{"compound": "orthorhombic silver trifluoride(001) surface", "space_group": "Pnma, orthorhombic", "system": "8.4 Å slab", "method": "r2SCAN meta-GGA", "remark": "doubtful: it includes the strain energy of another functional's geometry", "surface energy [J/m^2]": 0.41}
{"compound": "monoclinic NaO₂Cl", "space_group": "C2/c, monoclinic", "method": "TASK", "calculated lowest direct band-gap energy E_dir [eV]": 3.741}
{"compound": "tetragonal AuPtCa₂N", "space_group": "P4/mmm, tetragonal", "system": "neutral point defect v_N, 30-atom supercell", "method": "GGA-PBEsol", "near-Fermi-level density of states (DOS, window half-width ≈ 0.4 eV) [states/eV per atom]": 0.433}
{"compound": "tetragonal La₂Sb(100) surface", "space_group": "I4/mmm, tetragonal", "system": "6.9 Å slab", "method": "r2SCAN meta-GGA", "surface energy [J/m^2]": 0.86}
{"compound": "rhombohedral potassium hexafluorobromate(112̄0) surface", "space_group": "R3̄m, rhombohedral", "system": "7.7 Å slab", "method": "r2SCAN meta-GGA", "ionization energy [eV]": 8.59}
{"compound": "orthorhombic Cu₂CaO₄", "space_group": "Pmna, orthorhombic", "system": "point defect S_O (site 1 of 2), substituted fraction x = 1/16", "method": "HSE12s", "calculated widest DOS gap near the Fermi level E_F [eV]": 2.602, "calculated HOMO-LUMO energy gap ΔE_HL [eV]": 2.602}
{"compound": "Ga2TeSe", "space_group": "C2/m", "method": "PET-OMAD-S+D3(BJ) (machine-learned potential)", "remark": "without LO-TO splitting", "highest phonon wavenumber at q = 0 (without LO–TO splitting) [cm^-1]": 297}
{"compound": "In₂CuLa", "system": "(001) surface slab, ~11 Å thick, indexed on the ordered crystal's axes, outermost In replaced by Cd", "method": "HLE17", "vacuum work function [eV]": 4.16}
{"compound": "monoclinic Nb₂Ti₅(001) surface", "space_group": "C2/c, monoclinic", "system": "8.0 Å slab", "method": "r2SCAN meta-GGA", "near-Fermi-level density of states (DOS, window half-width ≈ 0.2 eV) [states/eV per atom]": 1.365}
{"compound": "orthorhombic Al₄Pt₂TaTi", "space_group": "Pmm2, orthorhombic", "method": "r2SCAN meta-GGA", "near-Fermi-level density of states (DOS, window half-width ≈ 0.4 eV) [states/eV per atom]": 0.625}
{"compound": "triclinic Mo₂O₂Br₃Cl₅", "space_group": "P1, triclinic", "method": "HSE06 hybrid DFT", "calculated band gap [eV]": 1.55}
{"compound": "Ag2CrGaF8", "space_group": "Cmmm", "system": "(010) surface, 3.8 Å film", "method": "PBEsol+DMFT", "long-time d-shell moment in the paramagnet (maximum over sites) [Bohr magnetons]": 2.944, "maximum short-time (τ = 0) d-shell moment [Bohr magnetons]": 3.025}
{"compound": "trigonal Zr₂Hf₂CN₃", "space_group": "P3m1, trigonal", "system": "point defect Sn_Zr (next to 6 N), substituted fraction x = 1/8", "method": "PET-OMAD-S (machine-learned potential)", "substitution energy [eV]": 6.09}
{"compound": "tetragonal Co₄LaCaP₄(101) surface", "space_group": "P4/mmm, tetragonal", "system": "14.2 Å slab", "method": "r2SCAN meta-GGA", "surface energy [J/m^2]": 1.35}
{"compound": "monoclinic ordered FeSi₀.₅Ge₀.₅", "space_group": "P2₁, monoclinic", "method": "N12", "magnetic moment per atom [μB per atom]": 0.42, "measured": "FeSi0.5Ge0.5 (alloy, P213): saturation moment per atom = 0.1 μB (polycrystal, spontaneous moment)"}
{"compound": "hexagonal Ni₅Mn(101̄0) surface", "space_group": "P6̄2m, hexagonal", "system": "14.8 Å slab", "method": "HSE06 hybrid DFT", "calculated band gap [eV]": 0.00}